r²SCAN gives PdNi₂Al₃ (P4/mmm, tetragonal) a near-Fermi-level density of states (DOS, window half-width ≈ 0.2 eV) of 0.379 states/eV per atom.